1T-Te$_2$V [P$\bar{3}$m1]
functional: r²SCAN+D3(BJ)
remark: without LO-TO splitting
highest phonon wavenumber at q = 0 (without LO–TO splitting): 264 1/cm

CaZr2SeO8 [Cmmm], on the lattice of CaZr2TeO8
functional: HISS
remark: without LO-TO splitting
highest phonon wavenumber at q = 0 (without LO–TO splitting): 774 1/cm

CoTa [Pm$\bar{3}$m]
functional: HSEsol
remark: not the ground state; without LO-TO splitting
highest phonon wavenumber at q = 0 (without LO–TO splitting): 213 1/cm

Hf$_2$W [I4/mmm]
functional: r²SCAN
remark: without LO-TO splitting
highest phonon wavenumber at q = 0 (without LO–TO splitting): 155 1/cm